Q: What does PET-OMat-S (machine-learned potential) give for ordered Mn8Sn0.5Ge0.5 (space group C2/m) (remark: without LO-TO splitting)?
A: The highest Γ-point phonon frequency is 306 cm⁻¹.

Q: What does EAM (force field) give for Co2NiCu5 (space group C2/m) (remark: without LO-TO splitting)?
A: The highest Γ-point phonon frequency is 283 cm⁻¹.

Task: estimate the SevenNet-0 (machine-learned potential) result for In3Ga3N5As (space group P3m1) (remark: without LO-TO splitting).
Answer: highest Γ-point phonon frequency 546 cm⁻¹

Task: estimate the HSE result for NbTa4Mo (space group C2/m) (remark: without LO-TO splitting).
Answer: highest Γ-point phonon frequency 220 cm⁻¹

Task: estimate the GGA-PBEsol result for ferruccite (NaBF4) (space group Cmcm) (remark: without LO-TO splitting).
Answer: highest Γ-point phonon frequency 1086 cm⁻¹

Task: estimate the PET-MAD-S 1.6 (machine-learned potential) result for Ag3HfRh8 (space group P3m1) (remark: without LO-TO splitting).
Answer: highest Γ-point phonon frequency 317 cm⁻¹

Q: What does SevenNet-l3i5 (machine-learned potential) give for Nb7Pt (space group R-3m) (remark: without LO-TO splitting)?
A: The highest Γ-point phonon frequency is 206 cm⁻¹.

Q: What does PET-MAD-S 1.6+D3(BJ) (machine-learned potential) give for CuBGe4N4 (space group P-43m) (remark: without LO-TO splitting)?
A: The highest Γ-point phonon frequency is 1149 cm⁻¹.